* TiN (space group Fm-3m, No. 225), (100) cleavage through a layer of interstitial B, areal density of B 2.79 per nm² (1 every 4 planar primitive cells), neutral cell, cut across a 2.12 Å interlayer gap, mixed Ti/N termination on each face: r2SCAN meta-GGA rigid separation energy (at a rigid opening of 2.2 Å) 2.666 J/m², rigid separation energy (rigidly separated, far apart) 2.856 J/m²
* Sc (space group P63/mmc), cleavage on the (10-10) plane, cut between atomic planes 1.92 Å apart: r2SCAN meta-GGA (remark: a lower, probably false magnetic state was set aside) rigid separation energy (at a rigid opening of 0.15 Å) 0.037 J/m², rigid separation energy (at a rigid opening of 0.3 Å) 0.131 J/m², rigid separation energy (at a rigid opening of 0.45 Å) 0.260 J/m², rigid separation energy (at a rigid opening of 0.6 Å) 0.413 J/m², rigid separation energy (at a rigid opening of 0.8 Å) 0.641 J/m², rigid separation energy (at a rigid opening of 0.98 Å) 0.857 J/m²